DFT-r2SCAN gives orthorhombic Sc-Pt-Al compound Sc₆PtAl₅ (Cmmm) an ε_2 at 3 eV excluding the intraband (Drude) term of 13 and an ε_2 at 5 eV excluding the intraband (Drude) term of 7.8. DFT-r2SCAN predicts that monoclinic Ca-Cu-In compound Ca₃Cu₂In₄ (C2/m) has an ε_2 at 3 eV excluding the intraband (Drude) term of 9.8 and an ε_2 at 5 eV excluding the intraband (Drude) term of 4.7.